When the transition state in the aqueous cleavage of the Zn-O bond of Zn(OH)(H2O)2-OSn(OH)3 (a cluster model of an oxide of In, Ga, Zn or Sn, such as IGZO or ITO) by acid hydrolysis with H3O⁺ (3 further explicit waters, etchant at 1 mol/L, hydrolysis; at this point: Zn-O breaks) is calculated with B3LYP-D4/C-PCM, the Zn–O distance to the leaving group is 2.808 angstrom and the magnitude of the unstable-mode frequency is 83 cm-1. When the gas-phase reaction SiF3Cl → SiF3 + Cl is calculated with a collision-limit estimate on ωB97M(2)//PBE0-D3(BJ) (remark: not checked against measurements), the maximum possible log10 k∞ at 200 °C, k∞ in s⁻¹ is -36.8, the maximum possible log10 k∞ at 300 °C, k∞ in s⁻¹ is -27.4 and the maximum possible log10 k∞ at 400 °C, k∞ in s⁻¹ is -20.8. We ran ωB97X-D3(BJ) on gaseous ZnPh (name: phenylzinc) and found that its Zn partial atomic charge (Hirshfeld) is 0.25 e, its Hirshfeld charge on the phenyl ligand is -0.25 e, its Hirshfeld spin population on the Zn atom is 0.78 and its Hirshfeld spin population on the phenyl ligand is 0.22. We ran rev-vdW-DF2 on TaBr* + NH3* formation from Ta(NH3)Br* on the (10-11) plane of ε-TaN with a terminating N layer (remark: this method missed its lab check; the barrier may be too low, as DFT didn't follow the whole path; the saddle is mainly another motion than the bond's breaking) and found that its activation energy from the adsorbed reactant is 0.33 eV. We ran HSE06 on substitutional La_Zr in a TiN(111)/o-Hf0.5Zr0.5O2/TiN(111) stack (interface 1, 2.5 Å from the electrode's outermost plane, site with 6 O neighbours, 6.3×10¹³ per cm²) (remark: one site in one model; run without spin) and found that its Bader electron transfer from the defect to the electrode is 0.22 and its Bader charge on La is 1.94 e. When polar orthorhombic (Pca21) Hf0.5Zr0.5O2 with Ca on 6.25% of the cation sites and W on 6.25% of the cation sites (stress-free, one quasi-random Hf14Zr14Ca2W2O64 cell, single domain, axis 1 the long one and 3 along the polarization as counted from fluorite) is calculated with PBEsol (remark: not checked against measurements), the stiffness tensor element c11 is 338 GPa, the stiffness tensor element c22 is 361 GPa, the stiffness tensor element c33 is 353 GPa, the stiffness tensor element c23 is 121 GPa, the stiffness tensor element c13 is 105 GPa and the stiffness tensor element c12 is 132 GPa. When an unsupported (10-10) film with a thickness of 0.7 nm, made of hexagonal elemental ruthenium (Ru) [P63/mmc] (6 atomic planes, Ru termination top and bottom with bulk-truncated d12 = 0.78 Å, ordered F adsorption on the top side, coverage 8.7 atoms/nm², 300 K, I ∥ [1-210]) is calculated with PBEsol on rescaled r2SCAN geometries (remark: not checked against measurements; functionals differ widely on its moments), the ballistic electrical conductance per unit transverse length is 12.9 G₀/nm, the specific ballistic conductance Gb/A is 1.43 ×10¹⁵ S/m², the ballistic conductance per area normalized to the bulk value is 0.975, the fraction of bulk conductivity at the same constant scattering time is 0.627, the percentage of ballistic conductance carried by majority-spin electrons is 49 % and the ballistic conductance normalized to the clean-film value in the same crystallographic direction is 0.763. We ran r2SCAN+rVV10 on NH2 on a hydroxylated hexagonal La2O3(0001) slab with 10.0 surface OH per nm² (intact molecule, surface coverage 0.83 nm^-2) (remark: one of several forms of this termination; the surface is metastable, as it has a lower form) and found that its Bader charge on the adsorbate (net, positive for electron loss) is -0.16 e, its adsorption-induced change in vacuum level, ΔE_vac is 0.20 eV and its absolute net spin population of the adsorbate from Hirshfeld analysis is 0.77 μ_B. When the reaction Al(Me-amd)* → Al* + Me-amd* on Al-terminated θ-CuAl2(001) precovered with 10.9 Al per nm² (1.46 nm² cell, Me-amd: N,N'-dimethylacetamidinate) is calculated with rev-vdW-DF2 (remark: this method missed its lab check on clean surfaces' barriers; the surface itself rearranges; the saddle has no imaginary mode on a rigid slab), the activation energy from the adsorbed reactant is 0.60 eV. We ran HSE06 on a C-on-Si substitution next to a C-on-Si substitution (C_Si–C_Si) in β-trisilicon tetranitride [P63/m] (charge +1, spin 1/2, about Cs symmetry, nucleus: Si with 4 N at 1.71 to 1.77 Å, 3.95 Å from the atom with the most spin, mean of 2 alike) and found that its atomic spin population (Voronoi partitioning) is 0.003 electrons, its PAW-sphere p spin population of the atom is 0.001 electrons and its Nd↑ − Nd↓ in the atom's PAW sphere is 0.001 electrons. When a C-on-Zn substitution (C_Zn) in wurtzite zinc monoxide [P63mc] (defect charge +2, C in a relaxed off-site position, scattering by free carriers excluded, 1e20 defects per cm³, mean over crystal directions) is calculated with HSE06 (partly with r2SCAN force constants) + T-matrix and Boltzmann transport (remark: the same calculation in r2SCAN missed its lab check on dopants that give free carriers; rough, as an atom is too loosely held to be harmonic), the κ_lat at 300 K with the defects modeled as pure mass disorder is 48.4 W/m·K. We ran r2SCAN+rVV10 with HSE06 band edges on a Pd-on-W substitution (Pd_W) in 2H-tungsten(IV) selenide [P63/mmc] (remark: a charge may not be stable) and found that its q_min (lowest stable charge state) is -2 e. When an isolated pair of neutral Na and Pt atoms (lowest electronic state found, relative to the separate atoms) is calculated with scalar-relativistic Hartree-Fock (remark: not checked against measurements), the interaction energy at a separation of 0.6 Å is 704.2 eV, the interaction energy at a separation of 0.7 Å is 412.6 eV and the interaction energy at a separation of 0.8 Å is 254.6 eV. We ran LAK on r2SCAN geometries on an O atom (of a hydroxyl; neighbours Zn at 2.04 Å (which has 3 O), Ga at 2.06 Å (5 O), Ga at 2.20 Å (5 O); H at 0.977 Å; 0.98 Å from the defect) at interstitial H (charge -1; as a hydroxyl; nearest metals Ga at 2.2 Å, Zn at 2.4 Å, Ga at 2.4 Å, In at 2.9 Å and Ga at 3.0 Å) in InGaZnO4 (amorphous) (remark: such values missed their lab check; a learned potential made the glass; metals trap two of the electrons, and in HSE06 such forms are almost never as stable as charge +1; includes a lasting rearrangement of the glass) and found that its ¹⁷O quadrupolar coupling constant C_Q is -5.12 MHz and its asymmetry parameter of the nuclear quadrupole interaction is 0.47. When (La + Sb)-doped rutile TiO2 (8-f.u. cell, Ti sites substituted with 1 La and 1 Sb) (stress-free C2 structure, lowest-energy arrangement identified) is calculated with HSE06 on r2SCAN+rVV10 geometries (remark: not checked against measurements; the rutile cell is partly reconstructed; functionals give different forms of the rutile cell), the theoretical electronic band gap is 3.9 eV. We ran PBE0-D3(BJ)//ωB97X-D3(BJ) on the gas-phase dissociation CH2FI → CH2F + I (remark: not checked against measurements) and found that its bond dissociation energy at 0 K is 2.25 eV.